DFT results

PBEsol predicts that TaNb₂Mo₃ (Amm2) has an electronic density of states near the Fermi level (within about 0.2 eV) of 0.632 states/eV per atom, a G_VRH of 88.35 GPa, a Young's modulus (Voigt–Reuss–Hill average) of 235.6 GPa, a ν_VRH of 0.333, a speed of sound (longitudinal, polycrystalline) of 5.640 km s⁻¹ and a transverse acoustic velocity vT in polycrystalline form of 2.821 km s⁻¹.

LDA gives the (001) surface of Ni3P (Cmcm) (13.1 Å film) an electronic density of states near the Fermi level (within about 0.2 eV) of 0.607 states/eV per atom.

MS-B86bl predicts that the (10-10) surface of Y3NiGa3Si2 (P-62m) (11.8 Å film) has an electronic density of states near the Fermi level (within about 0.2 eV) of 0.328 states/eV per atom.

HSE06 predicts that the (112̄0) surface plane of FeCo₂Ni (R3m) (7.4 Å film) (remark: doubtful: the run may have ended in a false, metastable or unconverged electronic or spin state) has an electronic density of states near the Fermi level (within about 0.2 eV) of 0.189 states/eV per atom, a spin polarisation near the Fermi level of 13.58 % and a maximum site-projected spin moment of 3.354 μ_B.

HSE06 gives the (001) surface of Y4PdNi (C2/c) (7.7 Å film) an electronic density of states near the Fermi level (within about 0.2 eV) of 0.865 states/eV per atom.

PBEsol predicts that the (10-11) surface of BaSi2 (P6/mmm) (14.5 Å film) has an electronic density of states near the Fermi level (within about 0.2 eV) of 0.443 states/eV per atom.

HSE06 predicts that ErPdAsP (P4/nmm) has an electronic density of states near the Fermi level (within about 0.2 eV) of 0.576 states/eV per atom, a spin polarisation near the Fermi level of -13.90 % and a maximum site-projected spin moment of 3.028 μ_B.

HSE06 predicts that the (001) surface plane of Ag₃Al (C2/c) (11.7 Å film) has an electronic density of states near the Fermi level (within about 0.2 eV) of 0.251 states/eV per atom.